DFT results

Compound & System & Functional & Remark & Thermochemical threshold E$_{th}$(0 K) [eV] \\
\hline
dissociative ionization of gaseous GaCl$_2$(OH$_2$) into GaCl(OH$_2$) + Cl⁺ + 2 e⁻ by electron impact & - & B2GP-PLYP-D3(BJ)//ωB97X-D3(BJ) & not checked against measurements & 15.18 \\
dissociative ionization of gaseous InHI into InH + I⁺ + 2 e⁻ by electron impact & - & ωB97M-V//ωB97X-D3(BJ) & not checked against measurements & 11.86 \\
electron-impact fragmentation of ReBr$_3$ gas into the cation ReBr$_2$⁺ and the atomic anion Br⁻ & - & ωB97M-V//ωB97X-D3(BJ) & not checked against measurements & 8.16 \\
gas-phase ion-pair formation e⁻ + Pt(CO)2(CNMe) → Pt(CO)2⁺ + CNMe⁻ (as loosely held pieces) + e⁻ & CNMe: methyl isocyanide & r2SCAN-D4//ωB97X-D3(BJ) & not checked against measurements & 10.81 \\